DFT results

When the reaction C7H5O* + H2O → benzaldehyde + OH* at a full inhibitor layer of benzaldehyde (bound by benzaldehyde → C7H5O* + ½ H2; 2.0 per nm²) on clean W(110) surface (10 Pa gas pressure, 1.48 nm² cell) is calculated with transition-state theory on r2SCAN+rVV10 (remark: this method missed its lab check on layers' densities and losses), the log10 of the reverse rate constant in s⁻¹ (250 °C) is 0.0, the Arrhenius activation energy of desorption of the gaseous product (250 °C) is 4.90 eV, the log10 of the prefactor of desorption of the gaseous product in s⁻¹ (250 °C) is 20.8, the log10 of the rate constant of desorption of the gaseous product in s⁻¹ (250 °C) is -26.4 and the log10 of the reaction probability per collision (250 °C) is -29.2.

When gaseous TaH2⁻ (triplet, anion of: tantalum dihydride) is calculated with ωB97X-D3(BJ) (remark: a ground state's spin is unsure), the Hirshfeld charge on the Ta atom is -0.49 e, the Hirshfeld charge on each H atom is -0.26 e, the Hirshfeld spin population on the Ta atom is 1.94 and the Hirshfeld spin population on each H atom is 0.03.

When the loss of one F ligand from Al(N(CH₃)₂)F₂* to form Al(N(CH₃)₂)F* + F* on γ-TiAl(110) (Al-terminated) is calculated with optB88-vdW//rev-vdW-DF2 (remark: the same calculation in rev-vdW-DF2 missed its lab check), the activation barrier from the adsorbed reactant is 0.67 eV and the energy of the transition state relative to the gas-phase reactant is -1.88 eV.

When a Mg-on-Hf substitution in monoclinic hafnium oxide [P2₁/c, No. 14] (charge -1, spin 1/2, about C1 symmetry, nucleus: Hf with 7 O at 2.03 to 2.22 Å, 2.16 Å from the atom with the most spin) is calculated with DD-PBE0 on HSE06 geometries (remark: this charge is never the stable one; the isotropic part lacks core polarization), the isotropic ¹⁷⁷Hf hyperfine coupling a is -19.0 MHz and the axial ¹⁷⁷Hf hyperfine coupling b (A∥ = a + 2b) is -0.84 MHz.

When a Zn atom (bonded to 4 O at 1.95 to 2.01 Å) in a-InGaZnO (In:Ga:Zn = 1:2:1) (defect-free quenched configuration #4) is calculated with r2SCAN (remark: such values missed their lab check; a learned potential made the glass), the quadrupole coupling C_Q of ⁶⁷Zn is -16.8 MHz and the field-gradient asymmetry η is 0.34.

We ran RPBE//r2SCAN+rVV10 on the reaction O-H* + SiMe3(NMe2) → O-SiMe3* + HNMe2 (first ligand exchange) on hydroxylated α-Al2O3(0001), with 5.1 terminal OH and 5.1 bridging OH per nm² (in-plane supercell area 1.37 nm²) (remark: not checked against measurements) and found that its adsorption energy before reaction (negative if bound) is -0.03 eV, its reaction energy (from the separated reactants to the separated products) is -0.55 eV, its reaction energy (from the separated reactants to the adsorbed products, before desorption) is -0.51 eV and its desorption energy of the gaseous product is -0.05 eV.

When one H2O molecule in a-SiC:H with 42 at.% H (modeled as Si₄₀C₄₄H₆₀) (deepest energy well in a single cell, centered 2.52 Å from the closest atom of the undisturbed matrix, with a closest H–H contact of 1.72 Å) is calculated with r2SCAN+rVV10 (remark: not checked against measurements; the glass is a bond-switching model), the solution energy (from the free gas, negative if bound) is -0.44 eV and the zero-point correction to the solution energy is 0.05 eV.

We ran r2SCAN + one-dimensional multiphonon theory with HSE06 coupling on an O monovacancy in monoclinic gallium oxide (O site, CN = 4 (Ga), d_avg = 2.01 Å, M = 0 μB (q = +2), 1 μB (q = +1), metastable at q = +1) (remark: one charge is never the lowest (negative U); from an extrapolated curve; near or past the s-wave limit, so it only shows fast capture; such values missed their lab check badly, and real capture can be far faster) and found that its direct multiphonon capture cross-section at 300 K (electron capture at charge +2) is 9.3e-14 cm².

When H⁺ elimination from CHF₂OCH₃⁺ in vacuum to yield CHF₂OCH₂ (parent molecule: difluoromethyl methyl ether) is calculated with ωB97M-V//ωB97X-D3(BJ) (remark: not checked against measurements), the dissociation energy at 0 K is 6.73 eV.

We ran PBEsol ΔSCF on r2SCAN+rVV10 geometries on a C atom (in C4F2; bonded to F and 2 C) of reacted hexafluorobutadiene (split into C4F2 (on N and Ta) and 4 × F (on Ta)) on bare cubic TaN(100), distorted (coverage 0.65 per nm²) (remark: not checked against measurements; the thin slab distorts; the surface is metastable, as it has a lower form; the slab is probably too thin, so it may be 0.4 eV off; other products may be lower) and found that its core-level C 1s binding-energy shift (relative to C bonded to 2 C and F in gaseous C4F6, after adding the adsorbate-free surface's work function) is -4.46 eV.

When gaseous ReO2H⁻ (anion of: hydridodioxorhenium) is calculated with ωB97M-V//ωB97X-D3(BJ), the ground-state spin multiplicity is 2.

When Al at the Σ13 (320)[001] symmetric tilt grain boundary in fcc Cu (substituting for Cu 2.7 Å from the boundary plane, one solute atom per 0.69 nm²) is calculated with r2SCAN (remark: this method missed its lab check), the segregation energy from a substitutional site in bulk Cu (negative if bound) is -0.02 eV.